Computed values

Q: What does r2SCAN molecular dynamics give for the recoil ejection of CuF from the surface of surface obtained by adding 9.1 F atoms per nm² to bare Cu(111) (kick along the outward normal to the group CuF as a whole with ligands that it shared with its neighbours, which has 9 Cu-Cu, 1 Cu-F and 2 F-Cu bonds to the surface and whose Cu lies 1.33 Å below the highest atom, 0.66 nm² cell at 0 K, one trajectory after a recoil of 6.213 eV) (remark: may be off, as the trajectory didn't conserve energy well)?
A: The rise of the CuF (at 14.7 fs) is 0.540 Å, the rise of the CuF (at 29.21 fs) is 1.03 Å, the rise of the CuF (at 46.89 fs) is 1.56 Å, the rise of the CuF (at 64.09 fs) is 2.01 Å, the rise of the CuF (at 85.97 fs) is 2.53 Å and the rise of the CuF (at 112.09 fs) is 3.05 Å.